| Formula | Case | Theory | Remark | ¹⁷O NMR quadrupolar coupling parameter C_Q [MHz] |
|---|---|---|---|---|
| non-crystalline InGaZnO<sub>4</sub> | O atom (bonded to 3 Ga; 3.59 Å from the defect) at interstitial H (charge +1; as a hydroxyl; nearest metals Zn at 2.2 Å, In at 2.6 Å, Ga at 2.7 Å, In at 2.8 Å and Ga at 2.9 Å) | LAK on r²SCAN geometries | such values missed their lab check; a learned potential made the glass | 5.57 |